Calculated properties

crystal	symmetry	system	functional	remark	isotropic ¹⁷O hyperfine coupling a [MHz]	axial ¹⁷O hyperfine coupling b (A∥ = a + 2b) [MHz]	quadrupole coupling eQVzz/h of ¹⁷O [MHz]	field-gradient asymmetry η	net spin on the atom (in its Voronoi cell) [electrons]	net s spin on the atom (in its PAW sphere) [electrons]
alpha-quartz SiO2	P3221	interstitial Ag, charge 0, spin 1/2, about C2 symmetry, nucleus: O with 2 Si at 1.63 to 1.64 Å and 1 Ag at 2.36 Å, 2.36 Å from the atom with the most spin, mean of 2 alike	hybrid DFT (HSE06)	this charge is never the stable one	-19.8	-1.72	-5.45	0.42	0.016	0.002